DFT results

La₂Bi₃Te₃I₉ (No. 157) / HSE06 with spin-orbit coupling / Rashba parameter at the conduction band minimum (HSE06): 2.09 eV Å / uniaxial spin fraction at the CB edge (HSE06): 50 % / overall weight of one spin axis in the CB-edge spin texture with the HSE06 hybrid functional: 50 % / ΔE_valley (VBM, HSE06): 0.000 meV / offset of the smallest direct gap above the band gap from the HSE06 hybrid functional with spin-orbit interaction: 0.03 eV
NaPt₂Se₃ (No. 186) / HSE06 with spin-orbit coupling / Rashba parameter at the conduction band minimum (HSE06): 0.08 eV Å / uniaxial spin fraction at the CB edge (HSE06): 100 % / overall weight of one spin axis in the CB-edge spin texture with the HSE06 hybrid functional: 50 % / ΔE_valley (VBM, HSE06): 0.000 meV / offset of the smallest direct gap above the band gap from the HSE06 hybrid functional with spin-orbit interaction: 0.04 eV
InTeI (No. 36) / HSE06 with spin-orbit coupling / Rashba parameter at the conduction band minimum (HSE06): 0.42 eV Å / uniaxial spin fraction at the CB edge (HSE06): 67 % / overall weight of one spin axis in the CB-edge spin texture with the HSE06 hybrid functional: 65 % / ΔE_valley (VBM, HSE06): 0.000 meV / offset of the smallest direct gap above the band gap from the HSE06 hybrid functional with spin-orbit interaction: 0.01 eV
TlSbP₂Se₆ (No. 4) / HSE06 with spin-orbit coupling / Rashba parameter at the conduction band minimum (HSE06): 1.07 eV Å / uniaxial spin fraction at the CB edge (HSE06): 90 % / overall weight of one spin axis in the CB-edge spin texture with the HSE06 hybrid functional: 84 % / ΔE_valley (VBM, HSE06): 0.000 meV / offset of the smallest direct gap above the band gap from the HSE06 hybrid functional with spin-orbit interaction: 0.04 eV
Cs₂Te₂O₅ (No. 38) / HSE06 with spin-orbit coupling / Rashba parameter at the conduction band minimum (HSE06): 0.56 eV Å / uniaxial spin fraction at the CB edge (HSE06): 97 % / overall weight of one spin axis in the CB-edge spin texture with the HSE06 hybrid functional: 97 % / ΔE_valley (VBM, HSE06): 0.000 meV / offset of the smallest direct gap above the band gap from the HSE06 hybrid functional with spin-orbit interaction: 0.00 eV
LaBi2Te2I5 (Pm) / HSE06 with spin-orbit coupling / Rashba parameter at the conduction band minimum (HSE06): 2.73 eV Å / uniaxial spin fraction at the CB edge (HSE06): 51 % / overall weight of one spin axis in the CB-edge spin texture with the HSE06 hybrid functional: 50 % / ΔE_valley (VBM, HSE06): 0.000 meV / offset of the smallest direct gap above the band gap from the HSE06 hybrid functional with spin-orbit interaction: 0.03 eV